Computed values

- β-SnSe, -2% uniaxial strain along [100]: LDA energy relative to the unstrained cell 2.212 meV/atom, uniaxial stress, positive in tension -1.386 GPa
- WS2, ultrathin sheet, -1% biaxial strain in its plane: r2SCAN energy relative to the unstrained cell 3.799 meV/atom, mean in-plane stress, positive in tension -2.009 N/m
- Ga2InBAs4 in Pm, no. 6, +1.2% biaxial strain in the (001) plane: r2SCAN energy relative to the unstrained cell 3.247 meV/atom, mean in-plane stress, positive in tension 1.959 GPa
- TiV3O8 in P2/m, no. 10, -0.75% biaxial strain in the (001) plane: CHGNet 0.3.0 (machine-learned potential) energy relative to the unstrained cell 0.639 meV/atom, mean in-plane stress, positive in tension -1.305 GPa
- Fe2IrPd in P4/mmm, no. 123, +1.6% biaxial strain in the (001) plane, other dimensions held: PET-OMat-S (machine-learned potential) energy relative to the unstrained cell 6.825 meV/atom, mean in-plane stress, positive in tension 4.970 GPa
- ordered In0.5Ga0.5Te in I222, no. 23, +0.8% biaxial strain in the (001) plane: MACE-MPA-0 (machine-learned potential) energy relative to the unstrained cell 0.580 meV/atom, mean in-plane stress, positive in tension 0.370 GPa
- InGa3Se2S2 in P3m1, -1.5% uniaxial strain along [1-100]: PBE+D3(BJ) energy relative to the unstrained cell 1.415 meV/atom, uniaxial stress, positive in tension -1.255 GPa
- CaCdZn10 in P6/mmm, no. 191, +3.6% uniaxial strain along [11-20], other dimensions held: MACE-MPA-0 (machine-learned potential) energy relative to the unstrained cell 4.495 meV/atom, uniaxial stress, positive in tension 2.134 GPa